First-principles data

When the (130) facet of Mo$_3$CoB$_3$ (space group Cmcm) is calculated with BEEF-vdW, on RPBE's structures, the ΔE$_{ads}$ of H* (DFT, BEEF-vdW) is -0.74 eV, the E$_{ads}$ of CO (BEEF-vdW) is -1.88 eV and the ΔE_H* − ΔE_CO* (BEEF-vdW) is 1.15 eV.
We ran BEEF-vdW, on RPBE's structures on the (312) facet of Fe$_5$Ni$_7$ (space group C2/m) and found that its ΔE$_{ads}$ of H* (DFT, BEEF-vdW) is -0.22 eV.
When the (100) facet of NbRh (space group Pmma) (slab: large) is calculated with BEEF-vdW, on RPBE's structures, the ΔE$_{ads}$ of H* (DFT, BEEF-vdW) is -0.68 eV.
When the (101) surface of SrMgSn (space group Pnma) is calculated with BEEF-vdW, on RPBE's structures, the ΔE$_{ads}$ of H* (DFT, BEEF-vdW) is -0.73 eV, the E$_{ads}$ of CO (BEEF-vdW) is -0.65 eV and the ΔE_H* − ΔE_CO* (BEEF-vdW) is -0.08 eV.
When the (10-11) surface of LiPd (space group P-6m2) is calculated with BEEF-vdW, on RPBE's structures, the ΔE$_{ads}$ of H* (DFT, BEEF-vdW) is -0.46 eV, the ΔE$_{ads}$ of S* (DFT, BEEF-vdW) is -2.14 eV and the BEEF-vdW adsorption energy difference (H minus S) is 1.69 eV.
When the (111) facet of Ni$_7$Si (space group Fm$\bar{3}$m) is calculated with BEEF-vdW, on RPBE's structures, the ΔE$_{ads}$ of H* (DFT, BEEF-vdW) is -0.50 eV, the ΔE$_{ads}$ of S* (DFT, BEEF-vdW) is -1.89 eV and the BEEF-vdW adsorption energy difference (H minus S) is 1.39 eV.
We ran BEEF-vdW, on RPBE's structures on the (110) facet of MgNi$_5$As$_2$ (space group Immm) and found that its ΔE$_{ads}$ of H* (DFT, BEEF-vdW) is -0.55 eV, its ΔE$_{ads}$ of S* (DFT, BEEF-vdW) is -1.74 eV and its BEEF-vdW adsorption energy difference (H minus S) is 1.19 eV.
We ran BEEF-vdW, on RPBE's structures on the (100) surface of rock-salt HfN (space group Fm-3m) and found that its ΔE$_{ads}$ of H* (DFT, BEEF-vdW) is -0.44 eV.
We ran BEEF-vdW, on RPBE's structures on the (111) facet of CaF2-type iron disilicide and found that its ΔE$_{ads}$ of H* (DFT, BEEF-vdW) is -0.41 eV, its E$_{ads}$ of CH$_3$ (BEEF-vdW) is 0.25 eV and its ΔE_H* − ΔE_CH$_3$* (BEEF-vdW) is -0.67 eV.
When the (010) facet of NbNiB (space group Cmcm) is calculated with BEEF-vdW, on RPBE's structures, the ΔE$_{ads}$ of H* (DFT, BEEF-vdW) is -0.56 eV, the E$_{ads}$ of CO (BEEF-vdW) is -1.38 eV and the ΔE_H* − ΔE_CO* (BEEF-vdW) is 0.82 eV.
When the (10$\bar{1}$0) facet of TiMoGaC (space group P$\bar{3}$m1) is calculated with BEEF-vdW, on RPBE's structures, the ΔE$_{ads}$ of H* (DFT, BEEF-vdW) is -0.45 eV, the E$_{ads}$ of OH (BEEF-vdW) is -1.41 eV and the ΔE_H* − ΔE_OH* (BEEF-vdW) is 0.95 eV.
We ran BEEF-vdW, on RPBE's structures on the (001) facet of CsRh$_2$As$_2$ (space group I4/mmm) and found that its ΔE$_{ads}$ of H* (DFT, BEEF-vdW) is 0.62 eV, its ΔE$_{ads}$ of S* (DFT, BEEF-vdW) is -0.72 eV and its BEEF-vdW adsorption energy difference (H minus S) is 1.34 eV.